First-principles data

| Crystal | Symmetry | Case | Functional | Remark | Result |
|---|---|---|---|---|---|
| GaNi2Co | P4/mmm | -2% uniaxial strain along [001] | PBEsol+SOC | - | net magnetic moment μ 0.48 μB/atom |
| ZnBeS2 | P3m1 | -2% uniaxial strain along [1-100] | DFT-r2SCAN | - | energy relative to the unstrained structure 2.680 meV/atom; σ_uniaxial (tensile > 0) -2.417 GPa |
| Ti2MoZn3 | P4/mmm | - | SevenNet-0 (machine-learned potential) | - | wavenumber of the lowest-lying optical phonon at the Brillouin zone centre (negative if imaginary) 63.91 1/cm |
| K2NaH2F | Cm | +2.4% biaxial strain in the (001) plane, other dimensions held | r2SCAN+D3(BJ) | - | computed minimum direct band gap 3.839 eV |
| TiBaN2 | P4/nmm | - | DFT-PBEsol | - | mean atomic volume 15.5 Å³/atom |
| TaRu2 | P63/mmc | - | PET-OMat-S (machine-learned potential) | - | C44 55.67 GPa; polycrystalline Poisson's ratio ν (Hill average) 0.371; vL (polycrystal) 5.033 km s⁻¹; polycrystalline transverse sound velocity 2.281 km s⁻¹; Debye temperature derived from elastic moduli 308.4 K |
| BaCdB2O5 | C2 | - | DFT-r2SCAN | - | static dielectric constant κ 9.3 |
| SiSn | P6_3mc | -1% biaxial strain in the (0001) plane | DFT-PBEsol | - | wavenumber of the lowest-lying optical phonon at the Brillouin zone centre (negative if imaginary) 28.32 1/cm |
| zinc blende MgS | - | - | DFT-PBEsol | - | orientation-averaged phonon thermal conductivity at room temperature 32.42 W/(m·K); lattice thermal conductivity (κxx + κyy + κzz)/3 at room temperature with one isotope per element 33.76 W/(m·K) |
| In4AuCu | P4/mmm | - | DFT-r2SCAN | doubtful | AuIn2–CuIn2 mixing energy (Fm-3m endmembers as reference) -3.520 meV/atom |
| Be2SeTe | I-42d | - | MACE-MPA-0+D3(BJ) (machine-learned potential) | - | Voigt–Reuss–Hill shear modulus 43.88 GPa; Young's modulus E in the Hill approximation 111.1 GPa; C11 122.9 GPa; C12 62.27 GPa; C13 56.76 GPa; C33 115.8 GPa |
| trigonal BaSi2 | P-3m1 | - | PET-OMAD-S (machine-learned potential) | - | Voigt–Reuss–Hill shear modulus 33.72 GPa; Young's modulus E in the Hill approximation 83.19 GPa; C11 106.2 GPa; C12 36.08 GPa; C13 32.99 GPa; C33 65.35 GPa |
| AlGeP | P3m1 | - | DFT-r2SCAN | - | formation energy -0.44 eV/atom |
| Pd2ZrLaGe2 | P-3m1 | - | DFT-r2SCAN | - | density 8.068 g/cc; mean nearest-neighbor separation 2.716 Å; cell length a 4.385 Å; unit cell dimension c 7.271 Å; avg. NN distance at the Pd site (7 neighbors) 2.731 Å |
| MnAu2GeSe4 | I-42m | - | vdW-DF2 | - | density of states within about 0.4 eV of the Fermi energy 0.488 states/eV per atom; spin polarisation near the Fermi level 42.20 %; largest atomic spin magnetic moment 3.543 μ_B |
| Sr2CsO6I | R3 | - | DFT-PBEsol | - | C44 19.59 GPa; polycrystalline Poisson's ratio ν (Hill average) 0.344; vL (polycrystal) 4.241 km s⁻¹; polycrystalline transverse sound velocity 2.067 km s⁻¹; Debye temperature derived from elastic moduli 264.9 K |
| Al5Ag3 | P-6m2 | - | DFT-HSE06 | - | wavenumber of the lowest-lying optical phonon at the Brillouin zone centre (negative if imaginary) 31.65 1/cm |
| Hg2LaMg2 | Fmmm | - | DFT-HSE06 | - | computed band-gap energy 0.00 eV |
| InAg3Au2 | P-6m2 | - | DFT-PBEsol | - | density of states within about 0.2 eV of the Fermi energy 0.261 states/eV per atom; Voigt–Reuss–Hill shear modulus 23.13 GPa; Young's modulus E in the Hill approximation 65.13 GPa; C11 138.5 GPa; C12 108.8 GPa; C13 101.0 GPa |
| Cr3Ta4 | I4/mmm | - | MS-PBEl | - | density of states within about 0.2 eV of the Fermi energy 1.141 states/eV per atom |
| Mg2Cd3STe4 | R3m | - | GW (G0W0@r2SCAN) | - | computed band-gap energy 1.98 eV |
| MgZnS2 | Pna21 | - | DFT-PBEsol | - | mean atomic volume 20.9 Å³/atom |
| PdCs2H4 | P4_2/mnm | +3.6% uniaxial strain along [001] | B3PW91 | - | computed minimum direct band gap 4.564 eV |
| YScSe3 | P2_1/m | - | optB88-vdW | doubtful: it includes the strain energy of another functional's geometry | formation energy -1.84 eV/atom |